Simulation summary

tetragonal MnRhPt6 (space group P4/mmm, #123) by r²SCAN -> 3d-projected local density of states at the Fermi level per eV per manganese atom 0.22, 4d-projected local density of states at the Fermi level per eV per rhodium atom 2.19, 5d-projected local density of states at the Fermi level per eV per platinum atom 1.21
hexagonal Y4InSnC2 (space group P-6m2, #187) by r²SCAN -> average atomic basin volume of yttrium from Bader analysis 16.0 Å^3, average atomic basin volume of indium from Bader analysis 39.1 Å^3, average atomic basin volume of tin from Bader analysis 38.0 Å^3, average atomic basin volume of carbon from Bader analysis 20.4 Å^3
YTi4Co5 (space group P4/mmm) by r²SCAN -> Y 4d electron count per atom (filled states) 2.4, Y 4d-band center vs. E_F (occupied states) -2.16 eV, Ti 3d electron count per atom (filled states) 2.9, Ti 3d-band center vs. E_F (occupied states) -2.29 eV, Co 3d electron count per atom (filled states) 7.8, Co 3d-band center vs. E_F (occupied states) -2.46 eV
C18H18N8NiO2 (space group P-1) by r2SCAN+rVV10 -> elastic stiffness constant C45 -4.4 GPa, elastic stiffness constant C46 1.9 GPa, elastic stiffness constant C56 -0.5 GPa